Ru(C2H5)Cp(CO)2 adsorbed on Ru(0001) precovered with 7.5 O per nm², 1.59 nm² cell by rev-vdW-DF2 (remark: this method missed its lab check on clean surfaces; an adsorbed state may be short-lived) → adsorption energy E_ads (negative = bound) -2.18 eV, weakening of adsorption relative to the clean surface (positive if weaker) 0.63 eV
atomic I adsorbed on Co/Si-terminated CoSi(100) precovered with 3.2 Me-amd per nm², 1.56 nm² cell, Me-amd: N,N'-dimethylacetamidinate by optB88-vdW//rev-vdW-DF2 (remark: the same calculation in rev-vdW-DF2 missed its lab check on clean surfaces; the layer has a lower arrangement that the search missed) → adsorption energy E_ads (negative = bound) -2.64 eV
Ti(OiPr)4 adsorbed on fluorinated rutile TiO2(110), with 5.2 terminal F and 5.2 bridging F per nm², coverage 0.65 per nm², intact by rev-vdW-DF2//r²SCAN+rVV10 (remark: not checked against measurements; partly dissociated, with a bond stretched by over 18%; depends on the slab's thickness; the surface is metastable, as it has a lower form; at best metastable, as a reacted form is lower in r2SCAN+rVV10) → adsorption energy (negative if bound) -0.69 eV
N₂O on Ge(100)(2×1) with a single OH and a single H on each dimer, the OH groups aligned on one side of the row, molecular adsorbate, areal density 0.78 nm⁻² by HSE06-D3//r²SCAN+rVV10 (remark: not checked against measurements; at best metastable, as a reacted form is lower in r2SCAN+rVV10) → adsorption energy (negative if bound) -0.28 eV
Zn(C₂H₅)F_ads on platinum (111) by rev-vdW-DF2 (remark: this method missed its lab check) → adsorption energy E_ads (negative = bound) -1.15 eV, E_form using solid Zn and CH₄, HF and H₂ gases as references 0.61 eV
Ir(Me-amd)(CO)2 adsorbed on Ir(111) precovered with 5.6 CO per nm², 1.61 nm² cell, Me-amd: N,N'-dimethylacetamidinate by optB88-vdW//rev-vdW-DF2 (remark: the same calculation in rev-vdW-DF2 missed its lab check on clean surfaces) → adsorption energy E_ads (negative = bound) -2.53 eV, weakening of adsorption relative to the clean surface (positive if weaker) 0.83 eV
SiMe3Cl adsorbed on GaN(0001), with H on three in four of the top Ga atoms, coverage 0.95 per nm², intact by RPBE-D3//r²SCAN+rVV10 (remark: not checked against measurements; the slab has an unscreened polarization field; at best metastable, as a reacted form is lower in r2SCAN+rVV10; a bond of the surface opens) → adsorption energy (negative if bound) -0.82 eV
SiH3N(CH3)2 adsorbed on Si-terminated tetragonal WSi2(112) precovered with 14.5 Si per nm², 1.24 nm² cell by rev-vdW-DF2 (remark: this method missed its lab check on clean surfaces; the search may have missed a lower arrangement of the layer) → adsorption energy E_ads (negative = bound) -1.15 eV, weakening of adsorption relative to the clean surface (positive if weaker) 0.17 eV
Rh(EtCp)(CO)2 adsorbed on Rh(111) precovered with 1.3 (EtCp) per nm², 1.57 nm² surface supercell by optB88-vdW//rev-vdW-DF2 (remark: the same calculation in rev-vdW-DF2 missed its lab check on clean surfaces) → adsorption energy E_ads (negative = bound) -3.56 eV
Hf(NEtMe)4 adsorbed on hydroxylated monoclinic HfO2(-111), with 2.3 terminal OH, 2.3 bridging OH and 2.3 H2O per nm², molecular adsorbate, areal density 0.76 nm⁻² by r²SCAN+rVV10 (remark: not checked against measurements; at best metastable, as a reacted form is lower in r2SCAN+rVV10; a bond of the surface opens) → adsorption energy (negative if bound) -1.41 eV
O3 adsorbed on chlorinated α-Al2O3(0001), with 5.1 terminal Cl and 5.1 bridging OH per nm², coverage 0.73 per nm², intact by RPBE-D3//r²SCAN+rVV10 (remark: not checked against measurements) → adsorption energy (negative if bound) -0.20 eV
Al(CH3CH(CH2)CH3)3 adsorbed on Al/Ni-terminated NiAl(110) precovered with 1.8 CH2CHCH2 per nm², 1.64 nm² surface supercell by RPBE//rev-vdW-DF2 (remark: the same calculation in rev-vdW-DF2 missed its lab check on clean surfaces) → adsorption energy E_ads (negative = bound) 0.71 eV
atomic I adsorbed on Ni/Si-terminated NiSi(111) precovered with 1.9 (EtCp) per nm², 1.54 nm² surface supercell by r²SCAN+rVV10//rev-vdW-DF2 (remark: the same calculation in rev-vdW-DF2 missed its lab check on clean surfaces) → adsorption energy E_ads (negative = bound) -3.00 eV
adsorbed Si₂Cl₆ on Si-terminated CoSi₂(111) carrying 5.4 pre-adsorbed Co per nm², 1.12 nm² surface supercell by RPBE//rev-vdW-DF2 (remark: the same calculation in rev-vdW-DF2 missed its lab check on clean surfaces) → adsorption energy E_ads (negative = bound) 0.33 eV
AlCl₃ on hfac-precovered (2.2 nm⁻²) Al-terminated θ-CuAl₂(001), 1.83 nm² cell, hfac: hexafluoroacetylacetonate by r²SCAN+rVV10//rev-vdW-DF2 (remark: the same calculation in rev-vdW-DF2 missed its lab check on clean surfaces; the layer rearranges into a lower form than its reference; the search may have missed a lower arrangement of the layer) → adsorption energy E_ads (negative = bound) -1.46 eV
H₂ adsorbed on the Mo(321) surface precovered with 6.3 × 10^14 I atoms/cm², 1.11 nm² surface supercell by optB88-vdW//rev-vdW-DF2 (remark: the same calculation in rev-vdW-DF2 missed its lab check on clean surfaces; an adsorbed state may be short-lived) → adsorption energy E_ads (negative = bound) -0.07 eV
SiMe3Cl adsorbed on α-cristobalite SiO2(101) with 4.9 NH2 per nm², molecular adsorbate, areal density 0.61 nm⁻² by HSE06-D3//r²SCAN+rVV10 (remark: not checked against measurements; the surface is metastable, as it has a lower form) → adsorption energy (negative if bound) -0.55 eV
Sc(MeCp)3 adsorbed on Al/Sc-terminated Al3Sc(111) precovered with 2.0 (MeCp) per nm², 2.03 nm² surface supercell by optB88-vdW//rev-vdW-DF2 (remark: the same calculation in rev-vdW-DF2 missed its lab check on clean surfaces; the surface itself rearranges) → adsorption energy E_ads (negative = bound) -1.34 eV, weakening of adsorption relative to the clean surface (positive if weaker) 0.37 eV
TiI4 adsorbed on Al-terminated γ-TiAl(110) precovered with 6.6 C2H5 per nm², 1.37 nm² surface supercell by RPBE//rev-vdW-DF2 (remark: the same calculation in rev-vdW-DF2 missed its lab check on clean surfaces; the surface itself rearranges; may include the slab's own magnetism; the program warned about an electronic state; may include a further rebuilding of the surface) → adsorption energy E_ads (negative = bound) 0.29 eV
H₂/Si(111):CH₃, with each top-layer Si bonded to a single CH₃, molecular adsorbate, areal density 0.87 nm⁻² by RPBE-D3//r²SCAN+rVV10 (remark: not checked against measurements) → adsorption energy (negative if bound) -0.05 eV
CH₄ on the (111) face of fluorinated bixbyite In₂O₃ with 10.1 F/nm², molecular adsorbate, areal density 0.56 nm⁻² by rev-vdW-DF2//r²SCAN+rVV10 (remark: not checked against measurements; one of several forms of this termination) → adsorption energy (negative if bound) -0.20 eV
atomic Cl adsorbed on Si-terminated MnP-type RhSi(011) (axes b < a < c) precovered with 8.8 Cl per nm², 1.58 nm² surface supercell by rev-vdW-DF2 (remark: this method missed its lab check on clean surfaces) → adsorption energy E_ads (negative = bound) -2.74 eV, weakening of adsorption relative to the clean surface (positive if weaker) 0.89 eV
ZnEt2 adsorbed on bare ZrN(100), coverage 0.73 per nm², intact by r²SCAN+rVV10 (remark: this method missed its lab check) → adsorption energy (negative if bound) -1.72 eV
SiF4 adsorbed on Si-terminated NbSi2(10-12) precovered with 5.2 Cl per nm², 1.53 nm² cell by rev-vdW-DF2 (remark: this method missed its lab check on clean surfaces) → adsorption energy E_ads (negative = bound) -0.24 eV, weakening of adsorption relative to the clean surface (positive if weaker) -0.02 eV
AlCl₃/Ni₂Al₃(101̄1) (Al-terminated) by r²SCAN+rVV10//rev-vdW-DF2 (remark: the same calculation in rev-vdW-DF2 missed its lab check) → adsorption energy E_ads (negative = bound) -2.66 eV, energy of formation from Al(s), HCl(g) and H₂(g) -5.78 eV
Ti(N(CH3)2)2Cl2 adsorbed on Si-terminated C54-TiSi2(111) precovered with 8.8 Si per nm², 1.82 nm² surface supercell by optB88-vdW//rev-vdW-DF2 (remark: the same calculation in rev-vdW-DF2 missed its lab check on clean surfaces; the search may have missed a lower arrangement of the layer) → adsorption energy E_ads (negative = bound) -1.02 eV
SiH2I2 adsorbed on Si/Ti-terminated Ti5Si3(0001) by RPBE//rev-vdW-DF2 (remark: the same calculation in rev-vdW-DF2 missed its lab check; the program warned about an electronic state; an adsorbate has partly split; some starts fell apart, so it may be short-lived) → adsorption energy E_ads (negative = bound) -1.86 eV, formation energy relative to HI(g), SiH₄(g) and H₂(g) -3.08 eV
EtOH adsorbed on hydroxylated monoclinic ZrO2(001), with 7.5 bridging OH per nm², molecular adsorbate, areal density 0.93 nm⁻² by r²SCAN+rVV10 in VASP (remark: not checked against measurements) → adsorption energy (negative if bound) -1.16 eV
HF on IrSi(011) (axes b < a < c), Si termination, precovered with 5.1 F per nm², 1.57 nm² surface supercell by RPBE//rev-vdW-DF2 (remark: the same calculation in rev-vdW-DF2 missed its lab check on clean surfaces) → adsorption energy E_ads (negative = bound) -0.03 eV, weakening of adsorption relative to the clean surface (positive if weaker) 0.09 eV
Sn(NMe2)4 adsorbed on bare Cu2O(111), molecular adsorbate, areal density 0.81 nm⁻² by rev-vdW-DF2//r²SCAN+rVV10 (remark: not checked against measurements) → adsorption energy (negative if bound) -3.15 eV
SiCl₄ on Si-terminated tetragonal MoSi₂(112) in the presence of preadsorbed bromine (6.5 × 10¹⁴ atoms/cm²), 1.24 nm² surface supercell by RPBE//rev-vdW-DF2 (remark: the same calculation in rev-vdW-DF2 missed its lab check on clean surfaces; the surface itself rearranges; the layer has a lower arrangement that the search missed) → adsorption energy E_ads (negative = bound) 0.18 eV, weakening of adsorption relative to the clean surface (positive if weaker) -0.04 eV
EtOH adsorbed on hydroxylated tetragonal SrTiO3(001), SrO-ended, with 3.3 OH that bridge two Sr and 3.3 lattice OH per nm², molecular adsorbate, areal density 0.83 nm⁻² by RPBE-D3//r²SCAN+rVV10 (remark: not checked against measurements; the real surface's reconstruction is left out; the surface is metastable, as it has a lower form; at best metastable, as a reacted form is lower in r2SCAN+rVV10) → adsorption energy (negative if bound) -0.98 eV